monoclinic (P21/c) ZrO₂ with La on 6.25% and Y on 6.25% of cation sites and compensating vacancies on 3.12% of O sites (no applied stress, one SQS realization with cell contents Zr₂₈La₂Y₂O₆₂) was studied in r2SCAN+rVV10 (remark: not checked against measurements; the polar phase is strongly distorted), where its energy above the polar orthorhombic phase (Pca2_1) equals -3.6 meV per formula unit. Within r2SCAN, antipolar orthorhombic (Pbca) HfO2 with Ce on 6.25% of the cation sites, with the dopants filling adjacent cation planes in turn, normal to the polar phase's b axis (stress-free, Hf30Ce2O64 cell) (remark: not checked against measurements) is found to have an energy above the polar orthorhombic phase (Pca2_1) of -12.7 meV per formula unit. Within r2SCAN, non-polar orthorhombic (Pbcn) HfO2 with Y on 12.5% of the cation sites and Ta on 12.5% of the cation sites (stress-free, one quasi-random Hf24Y4Ta4O64 cell) (remark: not checked against measurements) is found to have an energy above the polar orthorhombic phase (Pca2_1) of 2.8 meV per formula unit. Within r2SCAN, monoclinic (P21/c) Hf₀.₅Zr₀.₅O₂ with Y on 6.25% and Gd on 6.25% of cation sites and compensating vacancies on 3.12% of O sites (no applied stress, one SQS realization with cell contents Hf₁₄Zr₁₄Y₂Gd₂O₆₂) (remark: not checked against measurements) is found to have an energy above the polar orthorhombic phase (Pca2_1) of -28.9 meV per formula unit. the tetragonal (P42/nmc) phase of HfO₂ doped with Co on 6.25% of cation sites, with 3.12% of the O sites vacant for charge compensation (no applied stress, one SQS realization with cell contents Hf₃₀Co₂O₆₂) was studied in PBEsol (remark: the same calculation in r2SCAN+rVV10 missed its lab check; the tetragonal cell is distorted, and is tetragonal only on average), where its energy above the polar orthorhombic phase (Pca2_1) equals 15.0 meV per formula unit. Within r2SCAN+rVV10, monoclinic (P21/c) HfO₂ with La on 6.25% and Gd on 6.25% of cation sites and compensating vacancies on 3.12% of O sites (no applied stress, one SQS realization with cell contents Hf₂₈La₂Gd₂O₆₂) (remark: not checked against measurements) is found to have an energy above the polar orthorhombic phase (Pca2_1) of -11.3 meV per formula unit. Within r2SCAN, monoclinic (P21/c) Hf₀.₅Zr₀.₅O₂ with La on 6.25% and Si on 3.12% of cation sites and compensating vacancies on 1.56% of O sites (no applied stress, one SQS realization with cell contents Zr₁₅Hf₁₄La₂SiO₆₃) (remark: not checked against measurements) is found to have an energy above the polar orthorhombic phase (Pca2_1) of -32.6 meV per formula unit. Within HSE06 on r2SCAN+rVV10 geometries, Sc-substituted Pbca Hf₀.₅Zr₀.₅O₂ (antipolar orthorhombic), Sc/(all cations) = 6.25%, compensating O vacancy site fraction = 1.56% (no applied stress, one SQS realization with cell contents Hf₁₅Zr₁₅Sc₂O₆₃) (remark: not checked against measurements) is found to have an energy above the polar orthorhombic phase (Pca2_1) of -7.7 meV per formula unit. Within PBEsol, vacancy-compensated antipolar Pbca-ZrO₂ (6.25 cation% Gd, 3.12 cation% Si, 1.56% of O sites vacant) (no applied stress, one SQS realization with cell contents Zr₂₉Gd₂SiO₆₃) (remark: not checked against measurements) is found to have an energy above the polar orthorhombic phase (Pca2_1) of -1.9 meV per formula unit. Within r2SCAN+rVV10, antipolar orthorhombic (Pbca) Hf0.25Zr0.75O2 with uncompensated vacancies on 4.69% of the O sites (stress-free, one quasi-random Zr24Hf8O61 cell) (remark: not checked against measurements) is found to have an energy above the polar orthorhombic phase (Pca2_1) of -18.8 meV per formula unit. Within PBEsol, vacancy-compensated antipolar Pbca-HfO₂ (6.25 cation% Al, 3.12 cation% Si, 1.56% of O sites vacant) (no applied stress, one SQS realization with cell contents Hf₂₉Al₂SiO₆₃) (remark: not checked against measurements) is found to have an energy above the polar orthorhombic phase (Pca2_1) of 9.4 meV per formula unit. Within HSE06 on r2SCAN+rVV10 geometries, tetragonal (P42/nmc) HfO2 with Ti on 12.5% of the cation sites (stress-free, one quasi-random Hf28Ti4O64 cell) (remark: the same calculation in r2SCAN+rVV10 missed its lab check; the tetragonal cell is distorted, and is tetragonal only on average) is found to have an energy above the polar orthorhombic phase (Pca2_1) of 24.9 meV per formula unit.